First-principles data

| compound | space group | theory | remark | result |
|---|---|---|---|---|
| Sc2Te3 | R-3c | LDA | - | elastic stiffness coefficient c44 36.07 GPa; Poisson's ratio (Voigt–Reuss–Hill average) 0.296; longitudinal wave velocity of the polycrystalline aggregate 4.030 km/s; polycrystalline shear wave velocity 2.171 km/s; Debye characteristic temperature from elastic data 237.4 K |
| BeZnTe2 | I-42d | PET-MAD-S 1.6+D3(BJ) (machine-learned potential) | - | elastic stiffness coefficient c44 41.56 GPa; Poisson's ratio (Voigt–Reuss–Hill average) 0.252; longitudinal wave velocity of the polycrystalline aggregate 4.151 km/s; polycrystalline shear wave velocity 2.390 km/s; Debye characteristic temperature from elastic data 270.4 K |
| In2GaAl2N5 | I-4m2 | PET-OMAD-S (machine-learned potential) | - | elastic stiffness coefficient c44 104.5 GPa; Poisson's ratio (Voigt–Reuss–Hill average) 0.296; empirical Vickers hardness estimate 11.71 GPa; longitudinal wave velocity of the polycrystalline aggregate 6.910 km/s; polycrystalline shear wave velocity 3.716 km/s; Debye characteristic temperature from elastic data 532.0 K |
| cubic Au₃TaTe₄ | P4̄3m | r²SCAN | - | elastic stiffness coefficient c44 16.41 GPa; Poisson's ratio (Voigt–Reuss–Hill average) 0.262; longitudinal wave velocity of the polycrystalline aggregate 2.465 km/s; polycrystalline shear wave velocity 1.400 km/s; Debye characteristic temperature from elastic data 147.5 K |
| trigonal ordered Ta₁.₅Nb₀.₅HfC₃ | P3m1 | PET-OMAD-S (machine-learned potential) | - | elastic stiffness coefficient c44 206.7 GPa; Poisson's ratio (Voigt–Reuss–Hill average) 0.250; longitudinal wave velocity of the polycrystalline aggregate 6.179 km/s; polycrystalline shear wave velocity 3.568 km/s; Debye characteristic temperature from elastic data 525.1 K |
| tetragonal CdP₂Pb | I4̄2d | LDA | - | elastic stiffness coefficient c44 39.34 GPa; Poisson's ratio (Voigt–Reuss–Hill average) 0.297; longitudinal wave velocity of the polycrystalline aggregate 4.025 km/s; polycrystalline shear wave velocity 2.164 km/s; Debye characteristic temperature from elastic data 244.4 K |
| trigonal CdPb₅S₆ | P3̄m1 | SevenNet-l3i5 (machine-learned potential) | - | elastic stiffness coefficient c44 28.85 GPa; Poisson's ratio (Voigt–Reuss–Hill average) 0.339; longitudinal wave velocity of the polycrystalline aggregate 3.419 km/s; polycrystalline shear wave velocity 1.688 km/s; Debye characteristic temperature from elastic data 190.6 K |
| trigonal Al₃AsNP | P3m1 | PET-OMAD-S (machine-learned potential) | - | elastic stiffness coefficient c44 38.45 GPa; Poisson's ratio (Voigt–Reuss–Hill average) 0.326; empirical Vickers hardness estimate 5.495 GPa; longitudinal wave velocity of the polycrystalline aggregate 6.666 km/s; polycrystalline shear wave velocity 3.389 km/s; Debye characteristic temperature from elastic data 435.2 K |
| tetragonal In₈NP₇ | P4̄m2 | PET-OMat-S (machine-learned potential) | - | elastic stiffness coefficient c44 43.73 GPa; Poisson's ratio (Voigt–Reuss–Hill average) 0.278; empirical Vickers hardness estimate 4.912 GPa; longitudinal wave velocity of the polycrystalline aggregate 4.698 km/s; polycrystalline shear wave velocity 2.606 km/s; Debye characteristic temperature from elastic data 295.9 K |
| tetragonal Cd₃Mg₂Se₆Zn | P4̄m2 | PET-MAD-S 1.6 (machine-learned potential) | - | elastic stiffness coefficient c44 26.16 GPa; Poisson's ratio (Voigt–Reuss–Hill average) 0.335; longitudinal wave velocity of the polycrystalline aggregate 3.958 km/s; polycrystalline shear wave velocity 1.974 km/s; Debye characteristic temperature from elastic data 220.2 K |
| tetragonal Rh₃ScY₂ | P4/mmm | PET-OMAD-S (machine-learned potential) | - | elastic stiffness coefficient c44 42.11 GPa; Poisson's ratio (Voigt–Reuss–Hill average) 0.361; longitudinal wave velocity of the polycrystalline aggregate 4.559 km/s; polycrystalline shear wave velocity 2.124 km/s; Debye characteristic temperature from elastic data 270.7 K |
| hexagonal ordered Sn₀.₅Ge₀.₂₅Si₀.₂₅ | P6̄m2 | LDA | - | elastic stiffness coefficient c44 33.17 GPa; Poisson's ratio (Voigt–Reuss–Hill average) 0.230; empirical Vickers hardness estimate 6.055 GPa; longitudinal wave velocity of the polycrystalline aggregate 4.643 km/s; polycrystalline shear wave velocity 2.751 km/s; Debye characteristic temperature from elastic data 304.3 K |
| tetragonal ordered K₀.₅Na₀.₅MgAs | P4mm | MACE-MPA-0 (machine-learned potential) | - | elastic stiffness coefficient c44 10.20 GPa; Poisson's ratio (Voigt–Reuss–Hill average) 0.266; longitudinal wave velocity of the polycrystalline aggregate 4.283 km/s; polycrystalline shear wave velocity 2.417 km/s; Debye characteristic temperature from elastic data 271.9 K |
| Al2Ni3As | R-3m | MACE-MPA-0 (machine-learned potential) | - | elastic stiffness coefficient c44 34.21 GPa; Poisson's ratio (Voigt–Reuss–Hill average) 0.343; longitudinal wave velocity of the polycrystalline aggregate 5.498 km/s; polycrystalline shear wave velocity 2.685 km/s; Debye characteristic temperature from elastic data 381.4 K |
| ZrIrCuAl | F-43m | HSE12s | - | elastic stiffness coefficient c44 46.29 GPa; Poisson's ratio (Voigt–Reuss–Hill average) 0.395; longitudinal wave velocity of the polycrystalline aggregate 4.804 km/s; polycrystalline shear wave velocity 2.001 km/s; Debye characteristic temperature from elastic data 270.3 K |
| trigonal GaOPSr | P3m1 | PET-MAD-S 1.6 (machine-learned potential) | - | elastic stiffness coefficient c44 43.91 GPa; Poisson's ratio (Voigt–Reuss–Hill average) 0.259; longitudinal wave velocity of the polycrystalline aggregate 5.563 km/s; polycrystalline shear wave velocity 3.171 km/s; Debye characteristic temperature from elastic data 390.4 K |
| Zn5STe4 | R3m | Stillinger-Weber (force field) | - | elastic stiffness coefficient c44 23.16 GPa; Poisson's ratio (Voigt–Reuss–Hill average) 0.329; longitudinal wave velocity of the polycrystalline aggregate 4.395 km/s; polycrystalline shear wave velocity 2.218 km/s; Debye characteristic temperature from elastic data 248.3 K |
| trigonal Ag₂Br₆Th | P3̄1m | MACE-MPA-0+D3(BJ) (machine-learned potential) | - | elastic stiffness coefficient c44 5.72 GPa; Poisson's ratio (Voigt–Reuss–Hill average) 0.324 |
| tetragonal CoNNi₂Pd | P4/mmm | MACE-MPA-0 (machine-learned potential) | - | elastic stiffness coefficient c44 81.49 GPa; Poisson's ratio (Voigt–Reuss–Hill average) 0.328; longitudinal wave velocity of the polycrystalline aggregate 5.713 km/s; polycrystalline shear wave velocity 2.888 km/s; Debye characteristic temperature from elastic data 436.6 K |
| cubic ordered NbW₀.₅Mo₀.₅ | Fm3̄m | GGA-PBEsol | - | elastic stiffness coefficient c44 72.60 GPa; Poisson's ratio (Voigt–Reuss–Hill average) 0.335; longitudinal wave velocity of the polycrystalline aggregate 5.537 km/s; polycrystalline shear wave velocity 2.758 km/s; Debye characteristic temperature from elastic data 362.8 K |
| tetragonal AgCoSc₂ | P4/mmm | PET-OMat-S (machine-learned potential) | doubtful: it relaxed to a cell whose proportions differ from the given one's by over 8% | elastic stiffness coefficient c44 43.50 GPa; Poisson's ratio (Voigt–Reuss–Hill average) 0.305; longitudinal wave velocity of the polycrystalline aggregate 4.716 km/s; polycrystalline shear wave velocity 2.498 km/s; Debye characteristic temperature from elastic data 317.9 K |
| tetragonal GaRu₃Ti₂ | P4/mmm | HSE06 | - | elastic stiffness coefficient c44 91.55 GPa; Poisson's ratio (Voigt–Reuss–Hill average) 0.288; longitudinal wave velocity of the polycrystalline aggregate 6.544 km/s; polycrystalline shear wave velocity 3.571 km/s; Debye characteristic temperature from elastic data 492.6 K |
| tetragonal IrRu₂Sc₃ | P4/mmm | SevenNet-0 (machine-learned potential) | - | elastic stiffness coefficient c44 34.50 GPa; Poisson's ratio (Voigt–Reuss–Hill average) 0.377; longitudinal wave velocity of the polycrystalline aggregate 4.806 km/s; polycrystalline shear wave velocity 2.133 km/s; Debye characteristic temperature from elastic data 280.6 K |
| tetragonal AsAu₂CuSe₄ | I4̄2m | MACE-MPA-0 (machine-learned potential) | - | elastic stiffness coefficient c44 7.33 GPa; frequency of the highest optical mode at Γ in the computed cell 180.7 cm⁻¹; Poisson's ratio (Voigt–Reuss–Hill average) 0.450; longitudinal wave velocity of the polycrystalline aggregate 2.883 km/s; polycrystalline shear wave velocity 0.872 km/s; Debye characteristic temperature from elastic data 101.1 K |